r2SCAN run on YScPt2Ga4 in Amm2, (100) surface, ending in Ga over ScPt finished: work function = 4.34 eV
r2SCAN run on BaSrZn2Sn2 in P-3m1, (0001) surface, ending in half a plane of Ba over ZnSn finished: work function = 1.28 eV